copper aluminum ditelluride (I-42d, no. 122), (110)-oriented surface, slab thickness = 8.5 Å by DFT-HSE06 -> ionization potential 5.62 eV
SnGe5 (C2/m), (100) surface, 12.5 Å film, hydrogen-capped by DFT-PBE -> ionization potential 4.27 eV
ordered In0.5Ga0.5Te (Pm, no. 6), 2D slab, layer number N = 1 by PBE+D3 -> ionization potential 5.41 eV
wurtzite ZnTe (P63mc), (10-10) surface, 15.1 Å film by DFT-PBE -> ionization potential 5.19 eV [experimental value: ZnTe (cubic): ionisation energy 5.76 eV (298 K, photoelectric threshold)]
cassiterite (tin dioxide), (001)-oriented surface, slab thickness = 8.1 Å by DFT-r2SCAN -> ionization potential 6.72 eV [experimental value: SnO2 (P42/mnm): ionisation energy 8.6 eV]
BiSb3Se2Te4 (Cm, no. 8), 2D slab, layer number N = 1 by PBE+D4 -> ionization potential 4.99 eV
HfZrS2Se2 (Cm), sheet, 1 layer by DFT (LDA) -> ionization potential 5.99 eV
beta-V2O5 (P21/m), sheet, 2 layers by PBE+D3(BJ) -> ionization potential 8.74 eV